monoclinic LiCa2PuS4 (lithium calcium plutonium sulfide) (P2/m, No. 10) / r²SCAN shifted to the HSE06 gap / theoretical optical absorption onset relative to E_g 0.10 eV / direct-transition absorption onset at α = 10 × 10⁴ cm⁻¹ 3.41 eV / coefficient of direct absorption for 589 nm light 3.7 per μm / theoretical maximum power conversion efficiency of a 0.5 μm thick solar cell from direct absorption 25.8 %
rhombohedral AtLi7N2 (R3m, No. 160) / r²SCAN shifted to the HSE06 gap / theoretical optical absorption onset relative to E_g 0.10 eV / direct-transition absorption onset at α = 10 × 10⁴ cm⁻¹ 3.44 eV / coefficient of direct absorption for 589 nm light 0.00 per μm / theoretical maximum power conversion efficiency of a 0.5 μm thick solar cell from direct absorption 11.3 %
monoclinic Ba2TbWO6 (barium terbium tungsten oxide) (C2/m, No. 12) / r²SCAN+U shifted to the HSE06 gap (remark: 4f levels left out) / theoretical optical absorption onset relative to E_g 1.69 eV / direct-transition absorption onset at α = 10 × 10⁴ cm⁻¹ 2.65 eV / coefficient of direct absorption for 589 nm light 0.29 per μm / theoretical maximum power conversion efficiency of a 0.5 μm thick solar cell from direct absorption 8.2 %
Sr2UVS6 (P-1) / r²SCAN shifted to the HSE06 gap / theoretical optical absorption onset relative to E_g 0.31 eV / direct-transition absorption onset at α = 10 × 10⁴ cm⁻¹ 2.05 eV / coefficient of direct absorption for 589 nm light 15 per μm / theoretical maximum power conversion efficiency of a 0.5 μm thick solar cell from direct absorption 20.4 %
Fr2Rh3S4 (Fmmm) / r²SCAN+rVV10 shifted to the HSE06 gap / theoretical optical absorption onset relative to E_g 0.78 eV / direct-transition absorption onset at α = 10 × 10⁴ cm⁻¹ 2.30 eV / coefficient of direct absorption for 589 nm light 1.1 per μm / theoretical maximum power conversion efficiency of a 0.5 μm thick solar cell from direct absorption 11.0 %
monoclinic CeNa3Sb2Te6 (C2/m, No. 12) / r²SCAN+rVV10 shifted to the HSE06 gap / theoretical optical absorption onset relative to E_g 0.74 eV / direct-transition absorption onset at α = 10 × 10⁴ cm⁻¹ 2.84 eV / coefficient of direct absorption for 589 nm light 0.050 per μm / theoretical maximum power conversion efficiency of a 0.5 μm thick solar cell from direct absorption 8.1 %
tetragonal Cs2Cu2TiSe4 (cesium copper titanium selenide) (P42/mcm, No. 132) / r²SCAN+rVV10 shifted to the HSE06 gap / theoretical optical absorption onset relative to E_g 0.49 eV / direct-transition absorption onset at α = 10 × 10⁴ cm⁻¹ 3.05 eV / coefficient of direct absorption for 589 nm light 0.00 per μm / theoretical maximum power conversion efficiency of a 0.5 μm thick solar cell from direct absorption 6.7 %
monoclinic KMnPaO5 (potassium manganese protactinium oxide) (C2/c, No. 15) / r²SCAN+U shifted to the HSE06 gap / theoretical optical absorption onset relative to E_g 0.10 eV / direct-transition absorption onset at α = 10 × 10⁴ cm⁻¹ 3.19 eV / coefficient of direct absorption for 589 nm light 0.00 per μm / theoretical maximum power conversion efficiency of a 0.5 μm thick solar cell from direct absorption 17.2 %
Ag2RuO4 (Pnma) / r²SCAN shifted to the HSE06 gap / theoretical optical absorption onset relative to E_g 0.02 eV / direct-transition absorption onset at α = 10 × 10⁴ cm⁻¹ 1.96 eV / coefficient of direct absorption for 589 nm light 8.4 per μm / theoretical maximum power conversion efficiency of a 0.5 μm thick solar cell from direct absorption 27.1 %
monoclinic Li3Ho2YTe6 (lithium holmium yttrium telluride) (C2/m, No. 12) / r²SCAN+rVV10 shifted to the HSE06 gap (remark: 4f levels left out) / theoretical optical absorption onset relative to E_g 1.26 eV / direct-transition absorption onset at α = 10 × 10⁴ cm⁻¹ 2.93 eV / coefficient of direct absorption for 589 nm light 0.00 per μm / theoretical maximum power conversion efficiency of a 0.5 μm thick solar cell from direct absorption 3.3 %
triclinic SrIrF6 (strontium iridium fluoride) (P-1, No. 2) / r²SCAN shifted to the HSE06 gap / theoretical optical absorption onset relative to E_g 0.10 eV / direct-transition absorption onset at α = 10 × 10⁴ cm⁻¹ 5.18 eV / coefficient of direct absorption for 589 nm light 0.00 per μm / theoretical maximum power conversion efficiency of a 0.5 μm thick solar cell from direct absorption 5.2 %
monoclinic Cs3NdBi2Te6 (cesium neodymium bismuth telluride) (C2/m, No. 12) / r²SCAN+rVV10 shifted to the HSE06 gap (remark: 4f levels left out) / theoretical optical absorption onset relative to E_g 0.16 eV / direct-transition absorption onset at α = 10 × 10⁴ cm⁻¹ 2.53 eV / coefficient of direct absorption for 589 nm light 0.00 per μm / theoretical maximum power conversion efficiency of a 0.5 μm thick solar cell from direct absorption 12.3 %
monoclinic LaOsO5 (lanthanum osmium oxide) (C2/c, No. 15) / r²SCAN shifted to the HSE06 gap / theoretical optical absorption onset relative to E_g 0.19 eV / direct-transition absorption onset at α = 10 × 10⁴ cm⁻¹ 2.14 eV / coefficient of direct absorption for 589 nm light 2.6 per μm / theoretical maximum power conversion efficiency of a 0.5 μm thick solar cell from direct absorption 17.9 %
orthorhombic Mg2PuIrO8 (magnesium plutonium iridium oxide) (Cmmm, No. 65) / r²SCAN shifted to the HSE06 gap / theoretical optical absorption onset relative to E_g 0.03 eV / direct-transition absorption onset at α = 10 × 10⁴ cm⁻¹ 1.34 eV / coefficient of direct absorption for 589 nm light 15 per μm / theoretical maximum power conversion efficiency of a 0.5 μm thick solar cell from direct absorption 27.2 %
orthorhombic NaCuZrSe3 (sodium copper zirconium selenide) (Pnma, No. 62) / r²SCAN shifted to the HSE06 gap / theoretical optical absorption onset relative to E_g 0.15 eV / direct-transition absorption onset at α = 10 × 10⁴ cm⁻¹ 2.41 eV / coefficient of direct absorption for 589 nm light 7.8 per μm / theoretical maximum power conversion efficiency of a 0.5 μm thick solar cell from direct absorption 21.5 %
orthorhombic AuCrSnS3 (gold chromium tin sulfide) (Cmcm, No. 63) / r²SCAN shifted to the HSE06 gap / theoretical optical absorption onset relative to E_g 0.58 eV / direct-transition absorption onset at α = 10 × 10⁴ cm⁻¹ 1.54 eV / coefficient of direct absorption for 589 nm light 21 per μm / theoretical maximum power conversion efficiency of a 0.5 μm thick solar cell from direct absorption 16.4 %
tetragonal Cu2GaAlS4 (copper gallium aluminum sulfide) (I-4, No. 82) / r²SCAN shifted to the HSE06 gap / theoretical optical absorption onset relative to E_g 0.13 eV / direct-transition absorption onset at α = 10 × 10⁴ cm⁻¹ 3.56 eV / coefficient of direct absorption for 589 nm light 0.00 per μm / theoretical maximum power conversion efficiency of a 0.5 μm thick solar cell from direct absorption 8.3 %
orthorhombic BaFe2Se3 (barium iron selenide) (Pmc21, No. 26) / r²SCAN+rVV10 shifted to the HSE06 gap / theoretical optical absorption onset relative to E_g 0.01 eV / direct-transition absorption onset at α = 10 × 10⁴ cm⁻¹ 2.09 eV / coefficient of direct absorption for 589 nm light 13 per μm / theoretical maximum power conversion efficiency of a 0.5 μm thick solar cell from direct absorption 22.1 %
tetragonal SrPbSe2 (strontium lead selenide) (P4/mmm, No. 123) / r²SCAN+rVV10 shifted to the HSE06 gap / theoretical optical absorption onset relative to E_g 0.20 eV / direct-transition absorption onset at α = 10 × 10⁴ cm⁻¹ 2.11 eV / coefficient of direct absorption for 589 nm light 9.8 per μm / theoretical maximum power conversion efficiency of a 0.5 μm thick solar cell from direct absorption 27.8 %
triclinic Cr3Mn3O16Te2 (P1, No. 1) / r²SCAN+U shifted to the HSE06 gap / theoretical optical absorption onset relative to E_g 0.22 eV / direct-transition absorption onset at α = 10 × 10⁴ cm⁻¹ 2.89 eV / coefficient of direct absorption for 589 nm light 6.9 per μm / theoretical maximum power conversion efficiency of a 0.5 μm thick solar cell from direct absorption 23.2 %
tetragonal Ag2Ba2F2STe (P4mm, No. 99) / r²SCAN shifted to the HSE06 gap / theoretical optical absorption onset relative to E_g 0.06 eV / direct-transition absorption onset at α = 10 × 10⁴ cm⁻¹ 3.31 eV / coefficient of direct absorption for 589 nm light 0.00 per μm / theoretical maximum power conversion efficiency of a 0.5 μm thick solar cell from direct absorption 15.2 %
CsAu (Cmcm) / r²SCAN shifted to the HSE06 gap / theoretical optical absorption onset relative to E_g 0.15 eV / direct-transition absorption onset at α = 10 × 10⁴ cm⁻¹ 1.50 eV / theoretical maximum power conversion efficiency of a 0.5 μm thick solar cell from direct absorption 7.1 %
orthorhombic ClI2PbTl (Cmcm, No. 63) / r²SCAN shifted to the HSE06 gap + SOC / theoretical optical absorption onset relative to E_g 0.15 eV / direct-transition absorption onset at α = 10 × 10⁴ cm⁻¹ 2.87 eV / coefficient of direct absorption for 589 nm light 0.00 per μm / theoretical maximum power conversion efficiency of a 0.5 μm thick solar cell from direct absorption 14.1 %
Tl2SrPbO6 (R3) / r²SCAN shifted to the HSE06 gap / theoretical optical absorption onset relative to E_g 0.60 eV / direct-transition absorption onset at α = 10 × 10⁴ cm⁻¹ 2.20 eV / coefficient of direct absorption for 589 nm light 9.0 per μm / theoretical maximum power conversion efficiency of a 0.5 μm thick solar cell from direct absorption 18.7 %